V_O with 2 added H near the a-HfO$_{2}$/a-InGa$_{3}$Zn$_{2}$O$_{8}$ interface, at a depth of 2.5 Å in amorphous InGa$_{3}$Zn$_{2}$O$_{8}$ from interface 1 by HSE06 hybrid DFT (remark: one site in one model) -> spin-only total magnetic moment of the supercell, charge state 0 0.00 μ_B
NH-decorated oxygen vacancy close to the a-SiO$_{2}$/a-InGaZnO$_{4}$ interface in model 2, at a depth of 6.6 Å in amorphous InGaZnO$_{4}$ from interface 1 by HSE06 hybrid DFT (remark: one site in one model; the passivant doesn't stay bonded at the defect) -> spin-only total magnetic moment of the supercell, charge state +2 0.00 μ_B
vacant O site with 2 neighboring Hf exchanged for 2 Al near the boundary between an amorphous HfO$_{2}$ film and the underlying amorphous InGaZn$_{4}$O$_{7}$, at a depth of 0.2 Å in amorphous HfO$_{2}$ from interface 1 by HSE06 hybrid DFT (remark: one site in one model) -> spin-only total magnetic moment of the supercell, charge state 0 0.00 μ_B
substrate-free 1L 2H-MoS$_{2}$ with one Si adatom by HSE06 hybrid DFT (remark: such sites, shapes and spins missed their lab check) -> net spin magnetic moment (q = +2) 0.0 μ_B, separation between the Si atom and its closest neighbour, S, for q = +2 2.33 Å, out-of-plane height of Si above the monolayer's outer atomic plane in the +2 charge state 1.38 Å, Bader charge of the Si atom in charge state +2 1.34 e, net spin magnetic moment (q = +1) 1 μ_B, separation between the Si atom and its closest neighbour, S, for q = +1 2.31 Å
oxygen vacancy with incorporated nitrogen near the interface between amorphous Al$_{2}$O$_{3}$ and the amorphous InGaZn$_{4}$O$_{7}$ beneath it, at a depth of 5.2 Å in amorphous Al$_{2}$O$_{3}$ from interface 1 by HSE06 hybrid DFT (remark: one site in one model) -> spin-only total magnetic moment of the supercell, charge state 0 1 μ_B, closest-neighbor bond length of the N atom, to Al, charge state 0 1.858 Å, partial charge of the nitrogen atom from intrinsic atomic orbitals, charge state 0 -0.77 e, highest Hirshfeld atomic spin density, on N, q = 0 0.69 μ_B
Si dangling bond (backed by three Si) with added OH near the interface of Al2O3 on Si(001), 0.9 Å into the silicon from its upper (001) interface with Al$_{2}$O$_{3}$ (interface 1) by HSE06 hybrid DFT (remark: one site in one model; the passivant also bonds to other atoms) -> spin-only total magnetic moment of the supercell, charge state 0 0.00 μ_B
substrate-free 1L 2H-MoTe$_{2}$ with one Hf adatom by HSE06 hybrid DFT (remark: the same atoms are lower as another defect; such sites, shapes and spins missed their lab check) -> net spin magnetic moment (q = +2) 2 μ_B, separation between the Hf atom and its closest neighbour, Te, for q = +2 2.75 Å, out-of-plane height of Hf above the monolayer's outer atomic plane in the +2 charge state 1.72 Å, Bader charge of the Hf atom in charge state +2 1.26 e, net spin magnetic moment (q = +1) 3 μ_B, separation between the Hf atom and its closest neighbour, Te, for q = +1 2.83 Å
missing O atom near the interface of amorphous ZrO$_{2}$ with amorphous Al$_{2}$O$_{3}$, interface 2, depth 4.1 Å into a-ZrO$_{2}$, 3 zirconium neighbors by HSE06 hybrid DFT (remark: one site in one model) -> spin-only total magnetic moment of the supercell, charge state 0 0.00 μ_B, closest Zr–Zr distance across the vacancy at charge 0 3.96 Å
V_O near the SiO$_{2}$/GaN interface on the polar faces of GaN, a-SiO$_{2}$/GaN(0001) Ga-face, interface 1, 0.7 Å into the a-SiO$_{2}$, site bonded to 2 Ga and 1 Si by HSE06 hybrid DFT (remark: one site in one model) -> spin-only total magnetic moment of the supercell, charge state +2 0.00 μ_B, closest Ga–Ga distance across the vacancy at charge +2 3.26 Å
Si dangling bond (backed by three O) with added Br near the interface of SiO2 on Si(001), at a depth of 3.1 Å in amorphous SiO$_{2}$ from interface 1 by HSE06 hybrid DFT (remark: one site in one model) -> spin-only total magnetic moment of the supercell, charge state 0 0.00 μ_B, closest-neighbor bond length of the Br atom, to Si, charge state 0 2.199 Å, partial charge of the bromine atom from intrinsic atomic orbitals, charge state 0 -0.21 e
Ar/h-BN (one atom on a free-standing monolayer with a single B vacancy), transition-state structure for through-plane transport by RPBE-D3(0) on r2SCAN+rVV10 geometries -> total m$_{spin}$ 1 μ_B, size of the largest atomic moment that opposes the main one (in its PAW sphere) 0.50 μB, size of the largest atomic moment (in its PAW sphere) 0.55 μB
V_O+NH near the interface of amorphous Al$_{2}$O$_{3}$ on amorphous InGaZnO$_{4}$, at a depth of 0.6 Å in amorphous Al$_{2}$O$_{3}$ from interface 1 by HSE06 hybrid DFT (remark: one site in one model; the passivant doesn't stay bonded at the defect) -> spin-only total magnetic moment of the supercell, charge state +2 0.00 μ_B
N on Si's site with added H near the interface of HfO2/SiO2 on Si0.75Ge0.25(001) strained to Si, 2.7 Å into Si$_{0.75}$Ge$_{0.25}$ from interface 1 (top (001) face of Si$_{0.75}$Ge$_{0.25}$, in contact with SiO$_{2}$) by HSE06 hybrid DFT (remark: one site in one model) -> spin-only total magnetic moment of the supercell, charge state 0 0.00 μ_B
C on Si's site near the interface of nitrided SiO2 on 4H-SiC(11-20), 2.3 Å into the 4H-SiC from interface 2, at a site bonded to 3 C + 1 N by HSE06 hybrid DFT (remark: one site in one model) -> spin-only total magnetic moment of the supercell, charge state +1 1 μ_B, closest-neighbor bond length of the C atom, to N, charge state +1 1.371 Å, partial charge of the carbon atom from intrinsic atomic orbitals, charge state +1 0.29 e, highest Hirshfeld atomic spin density, on C, q = +1 0.55 μ_B
an O vacancy with added N near the interface of amorphous HfO2 on amorphous In3GaZn2O8, 2.9 Å into the amorphous In3GaZn2O8 from interface 1 by HSE06 hybrid DFT (remark: one site in one model; its depth differs with its charge) -> spin-only total magnetic moment of the supercell, charge state +4 1 μ_B, closest-neighbor bond length of the N atom, to O, charge state +4 1.32 Å, partial charge of the nitrogen atom from intrinsic atomic orbitals, charge state +4 0.11 e, highest Hirshfeld atomic spin density, on N, q = +4 0.60 μ_B
single F atom on a pristine freestanding 1H-WS$_{2}$ monolayer, transition-state structure for through-plane transport by RPBE-D3(0) on r2SCAN+rVV10 geometries -> total m$_{spin}$ 1 μ_B